Simulation summary

La4MgCo [F-43m] by r²SCAN => reflectance (450 nm) 58 %, reflectance (550 nm) 66 %, reflectance (633 nm) 67 %, reflectance (650 nm) 67 %
intermetallic Co3Sn2 [R-3m] by r²SCAN => elastic constant (C11) 205 GPa, elastic constant (C12) 96.2 GPa, elastic constant (C13) 52.8 GPa, elastic constant (C33) 198 GPa, elastic constant (C44) 60.7 GPa, elastic constant (C14) -11.5 GPa
intermetallic La2PtCu5 [Cmcm] by r²SCAN => interband ε2 (3 eV) 13, interband ε2 (5 eV) 6.1
ZnNa3B5O10 [P21/c] by r²SCAN => distance to the next valence band 0.00 eV